PET-OMat-S (machine-learned potential) run on TaMo3Rh2Co2 (Fmm2, #42) finished: cell volume per atom = 14.2 Å3/atom
BEEF-vdW run on thortveitite-type scandium digermanate (C2/m, #12) finished: median of the optical transition energies = 8.068 eV
OFR2 run on calcium iridate (P6322, #182), +1% biaxial strain parallel to (0001) finished: average DOS within approximately ±0.2 eV of the Fermi level = 0.561 states/eV per atom, strain energy = 1.674 meV/atom, mean in-plane stress (negative in compression) = 1.877 GPa
r2SCAN run on InGeP (P3m1, #156) finished: crystal density = 4.870 g/cc, mean nearest-neighbour distance = 2.470 Å, a-axis lattice constant = 4.114 Å, lattice constant c = 10.16 Å, mean bond length between the In site and its 4 nearest neighbours = 2.557 Å
HSE06 run on Cd2Ge2As3P (C2) (remark: doubtful: it includes the strain energy of another functional's geometry) finished: enthalpy of formation = -0.15 eV atom⁻¹
N12-SX run on CaPt2GaSn (P4/nmm) finished: average DOS within approximately ±0.2 eV of the Fermi level = 0.449 states/eV per atom
SOGGA run on GePb10C3 (R3m) finished: average DOS within approximately ±0.4 eV of the Fermi level = 0.486 states/eV per atom
TM run on Cd2Zn3Se3Te2 (R3m, #160) (remark: doubtful: it includes the strain energy of another functional's geometry) finished: enthalpy of formation = -0.43 eV atom⁻¹
LDA run on Bi3Sb2Se (Immm, #71) finished: average DOS within approximately ±0.2 eV of the Fermi level = 0.594 states/eV per atom
PBEsol run on Ti5CrN6 (C2/m) (remark: not the ground state) finished: cell volume per atom = 9.1 Å3/atom
r2SCAN run on C14H20MnN2O10 (P-1, #2) finished: largest atomic spin magnetic moment = 4.587 Bohr magnetons
r2SCAN run on tungsten monoboride (I41/amd, #141), keeping the MnB lattice finished: mean nearest-neighbour distance = 1.972 Å, mean bond length between the W site and its 7 nearest neighbours = 2.190 Å
PET-MAD-S 1.6 (machine-learned potential) run on ScAu2Zn (Fm-3m, #225) finished: isotropic aggregate VP = 3.386 km/s, S-wave velocity of the polycrystalline material = 1.415 km/s, Debye temperature from elastic constants = 184.2 K
r2SCAN run on Pb2SnS3 (Pmmn, #59), -0.5% biaxial strain parallel to (001) finished: theoretical electronic band gap = 0.81 eV
MACE-MPA-0 (machine-learned potential) run on Ti4InN3 (P63/mmc) finished: cell volume per atom = 12.0 Å3/atom
r2SCAN run on Pb3Cd2Se2Te3 (Immm, #71) finished: theoretical minimum direct band gap = 1.357 eV
MACE-MPA-0 (machine-learned potential) run on Ga4BP4Sb (R3m) (remark: without LO-TO splitting) finished: highest optical phonon frequency at Γ = 462 1/cm
r2SCAN run on FeGa (Pm-3m, #221) finished: net magnetic moment μ = 1.12 μ_B/atom
PBEsol run on NiAs-type titanium(II) selenide (remark: without LO-TO splitting) finished: highest optical phonon frequency at Γ = 273 1/cm
r2SCAN run on Ta6W5Co (Immm, #71) finished: cell volume per atom = 16.4 Å3/atom
EAM (force field) run on Pt7Al (Fm-3m, #225), ε_[111] = +1%, uniaxial finished: strain energy = 0.927 meV/atom, axial stress under uniaxial loading (tensile positive) = 1.934 GPa
vdW-DF2 run on Hf2VS2Se4 (Cm, #8), +2% (001) biaxial strain, out-of-plane dimension fixed finished: net magnetic moment μ = 0.12 μ_B/atom
r2SCAN run on Pd2Pt7AuAg (Cm, #8), +1% biaxial strain parallel to (010) finished: a-axis lattice constant = 14.55 Å, b = 3.851 Å, lattice constant c = 6.337 Å, crystal density = 18.18 g/cc, mean nearest-neighbour distance = 2.753 Å, shortest Pt–neighbor distance in the first coordination shell = 2.729 Å
r2SCAN run on ordered GaP0.6As0.4 (C2, #5), -2% biaxial strain parallel to (010) finished: maximum first-shell bond length around phosphorus = 2.353 Å, out-of-plane strain ε⊥ for the (010) orientation = 1.661 %